Calculated properties

Q: What does r2SCAN meta-GGA give for NaInSiO$_4$ in I$\bar{4}$ (remark: without LO-TO splitting)?
A: The ω$_{max}$(Γ) is 899 1/cm.

Task: estimate the HSE06 hybrid DFT result for ScAlIn in F$\bar{4}$3m.
Answer: elastic stiffness c44 39.81 GPa, ν (Hill average) 0.256, isotropic aggregate V$_P$ 5.047 km s⁻¹, polycrystalline transverse sound velocity 2.892 km s⁻¹ and Debye characteristic temperature from elastic data 337.0 K

Q: What does HSE06 hybrid DFT give for Ce2TiAlO6 in R-3 (remark: doubtful: it includes the strain energy of another functional's geometry)?
A: The E$_f$ is -3.58 eV per atom.

Q: What does r2SCAN+D3(BJ) give for ordered In$_{1.5}$Al$_{0.5}$S$_3$ in Cm?
A: The ρ is 4.178 g/cm3, the mean nearest-neighbor separation is 2.429 angstrom, the a-axis length is 6.578 angstrom, the b lattice parameter is 3.760 angstrom, the lattice parameter c is 18.24 angstrom and the angle between the a and c axes of the conventional cell is 96.68 °.

Q: What does WC give for KIrO2 in P63/mmc?
A: The hole effective mass (harmonic mean over directions) is 2.429 m₀.

Q: What does HSE06 hybrid DFT give for YAl$_2$Ge$_2$ in P$\bar{3}$m1?
A: The density of states within about 0.2 eV of the Fermi energy is 0.271 states/eV per atom.

Q: What does HSE06 hybrid DFT give for CsCl-type PdAl (+1.2% biaxial strain in the (001) plane) (remark: doubtful: the k-mesh, or the interpolation on it, may be too coarse)?
A: The lowest optical-branch frequency at the BZ center (negative for an imaginary mode) is 220.4 1/cm.

Task: estimate the r2SCAN meta-GGA result for ordered PbS$_{0.75}$Te$_{0.25}$ in C2/m.
Answer: volume per atom 28.5 A^3/atom

Task: estimate the r2SCAN meta-GGA result for B$_4$NP$_2$As in Pmm2.
Answer: conduction-band effective mass 0.32 m₀

Task: estimate the OFR2 result for SrTiSb in I4/mmm (+0.5% biaxial strain in the (110) plane).
Answer: volume per atom 27.2 A^3/atom

Task: estimate the HSE06 hybrid DFT result for CaAl$_2$P$_2$ in R$\bar{3}$m.
Answer: E$_f$ -0.84 eV per atom

Task: estimate the DFT (PBEsol) result for Sc$_2$Rh$_3$In$_2$ in R$\bar{3}$m.
Answer: volume per atom 17.9 A^3/atom

Task: estimate the r2SCAN meta-GGA result for CdSiS$_3$ in R$\bar{3}$.
Answer: ρ 4.130 g/cm3, mean nearest-neighbor separation 2.357 angstrom, a-axis length 6.117 angstrom, lattice parameter c 17.62 angstrom and avg. distance from Cd to its 6 NNs 2.741 angstrom

Q: What does r2SCAN meta-GGA give for Ta2CrIr in P4/mmm (at 4 GPa)?
A: The density of states within about 0.2 eV of the Fermi energy is 0.642 states/eV per atom and the ⟨v$_F$⟩ is 3.988 10⁵ m/s.

Q: What does MACE-MPA-0 (machine-learned potential) give for Ti$_4$Zn in I4/mmm?
A: The polycrystalline shear modulus in the Voigt-Reuss-Hill approximation is 42.51 GPa, the polycrystalline Young's modulus (Hill) is 113.7 GPa, the elastic stiffness c11 is 192.5 GPa, the elastic stiffness c12 is 57.82 GPa, the elastic stiffness c13 is 101.5 GPa and the elastic stiffness c33 is 143.2 GPa.

Q: What does SevenNet-0 (machine-learned potential) give for ordered W$_3$Ge$_{0.5}$Si$_{0.5}$ in Pm$\bar{3}$?
A: The polycrystalline shear modulus in the Voigt-Reuss-Hill approximation is 81.09 GPa, the polycrystalline Young's modulus (Hill) is 222.0 GPa, the elastic stiffness c11 is 500.1 GPa, the elastic stiffness c12 is 172.7 GPa, the elastic stiffness c44 is 48.56 GPa and the ν (Hill average) is 0.369.